Task: estimate the r2SCAN+rVV10 result for Ti3WIrCu5 (Amm2) (at 2 GPa).
Answer: D(E) averaged from about 0.2 eV below to about 0.2 eV above EF 0.631 states/eV per atom

Task: estimate the MS2 result for TaTi2PtSi4 (Pmmm, No. 47).
Answer: D(E) averaged from about 0.2 eV below to about 0.2 eV above EF 0.734 states/eV per atom

Task: estimate the PW91 result for V2Ir3Cu3 (P-4m2) (at 5 GPa).
Answer: D(E) averaged from about 0.2 eV below to about 0.2 eV above EF 0.966 states/eV per atom, near-EF spin polarization 20.63 % and highest spin moment of any atom 0.561 μB

Task: estimate the AM05 result for RuCoNiSi6 (Imm2, No. 44).
Answer: D(E) averaged from about 0.2 eV below to about 0.2 eV above EF 0.343 states/eV per atom

Task: estimate the LAK result for Cr3MnSi4 (R3, No. 146) (+1.6% isotropic strain within the (0001) plane).
Answer: D(E) averaged from about 0.2 eV below to about 0.2 eV above EF 0.507 states/eV per atom, near-EF spin polarization 14.50 % and highest spin moment of any atom 2.121 μB

Task: estimate the PBE+D2 result for 1T-TiSe2 (+0.75% isotropic strain within the (0001) plane).
Answer: D(E) averaged from about 0.2 eV below to about 0.2 eV above EF 0.306 states/eV per atom and Fermi-surface average of vF 4.021 10⁵ m/s

Task: estimate the DFT-PBE result for ordered Hf0.5Ti0.5N (P-6m2, No. 187) (-3% isotropic strain within the (11-20) plane).
Answer: D(E) averaged from about 0.2 eV below to about 0.2 eV above EF 0.219 states/eV per atom

Task: estimate the PBE+D3(BJ) result for WPI (P-6m2) (at 2 GPa).
Answer: D(E) averaged from about 0.2 eV below to about 0.2 eV above EF 0.509 states/eV per atom

Q: What does DFT-PBE give for VWN2 (Imm2, No. 44) (ε_[001] = +2.4%, uniaxial)?
A: The D(E) averaged from about 0.2 eV below to about 0.2 eV above EF is 0.544 states/eV per atom, the Fermi-surface average of vF is 3.672 10⁵ m/s, the energy difference ΔE with respect to the unstrained lattice is 9.443 meV per atom and the uniaxial tensile stress (negative in compression) is 13.15 GPa.

Task: estimate the DFT-PBE result for Ti5C2N3 (I4/mmm, No. 139).
Answer: D(E) averaged from about 0.2 eV below to about 0.2 eV above EF 0.353 states/eV per atom

Task: estimate the DFT-r2SCAN result for NbTa2Si6 (C2/m).
Answer: D(E) averaged from about 0.2 eV below to about 0.2 eV above EF 0.275 states/eV per atom

Q: What does DFT-PBE give for AuPdSn2 (P-3m1, No. 164)?
A: The D(E) averaged from about 0.2 eV below to about 0.2 eV above EF is 0.361 states/eV per atom and the Fermi-surface average of vF is 9.626 10⁵ m/s.

Task: estimate the DFT (LDA) result for ordered Si0.5Ge0.125Sn0.375 (Cm, No. 8) (+2.4% biaxial strain parallel to (001), zero out-of-plane strain).
Answer: D(E) averaged from about 0.2 eV below to about 0.2 eV above EF 0.048 states/eV per atom

Task: estimate the DFT-r2SCAN result for ordered Ta1.5Nb1.5Si2 (Amm2, No. 38) (+0.8% isotropic strain within the (001) plane).
Answer: D(E) averaged from about 0.2 eV below to about 0.2 eV above EF 0.579 states/eV per atom, energy difference ΔE with respect to the unstrained lattice 2.378 meV per atom and mean in-plane normal stress in the tension-positive convention 3.065 GPa

Task: estimate the DFT-PBE result for CuPt7 (Fm-3m, No. 225) (ε_[110] = -0.5%, uniaxial).
Answer: D(E) averaged from about 0.2 eV below to about 0.2 eV above EF 1.165 states/eV per atom

Q: What does DFT-PBEsol give for Ti5NiBSi2 (Amm2, No. 38) (+2% isotropic strain within the (001) plane)?
A: The D(E) averaged from about 0.2 eV below to about 0.2 eV above EF is 0.942 states/eV per atom, the energy difference ΔE with respect to the unstrained lattice is 9.459 meV per atom and the mean in-plane normal stress in the tension-positive convention is 5.540 GPa.